First-principles data

EAM (force field) run on WTaAl10 (P312) (remark: without LO-TO splitting) finished: ω_max(Γ) = 285 cm-1
LDA run on Al3P2As (P3m1) finished: theoretical band gap = 1.21 eV
PBE+D3(BJ) run on ZnIn2S4 (P63mc), -3% uniaxial strain along [1-100] finished: a = 3.809 Å, unit cell dimension c = 24.50 Å, crystal density = 4.473 g cm⁻³, average nearest-neighbor distance = 2.434 Å, shortest S–neighbor distance in the first coordination shell = 2.283 Å, longest S bond length in the first coordination shell = 2.724 Å; vs lab value: unstrained ZnIn2S4 ((III)a layered polytype, R3m): density 4.38 g/cm³; unstrained ZnIn2S4 (polytype IIb, P63mc): a = 3.85, c = 24.68 Å (300 K)
r2SCAN run on InGaNSb (Pmc21), -2% uniaxial strain along [001] finished: density of states within about 0.2 eV of the Fermi energy = 0.097 states/eV per atom, strain energy per atom = 3.386 meV per atom, tension-positive uniaxial stress = -2.484 GPa
PW91 run on Ta3Si5 (P4/mmm), at 5 GPa finished: density of states within about 0.2 eV of the Fermi energy = 0.755 states/eV per atom
PBEsol run on LiB (P63/mmc) finished: a = 4.007 Å, unit cell dimension c = 3.109 Å, crystal density = 1.363 g cm⁻³, average nearest-neighbor distance = 1.934 Å, shortest Li–neighbor distance in the first coordination shell = 2.314 Å, longest Li bond length in the first coordination shell = 2.314 Å
PBE+D3 run on In2Al5Sb7 (I-4m2) (remark: doubtful) finished: electron effective mass m* = 0.06 mₑ
MACE-MPA-0 (machine-learned potential) run on MgMnTi4O8 (F-43m) finished: G_VRH = 32.97 GPa, Young's modulus (Voigt–Reuss–Hill average) = 92.45 GPa, elastic stiffness c11 = 193.6 GPa, elastic stiffness c12 = 139.2 GPa, elastic stiffness c44 = 37.49 GPa, VRH Poisson's ratio = 0.402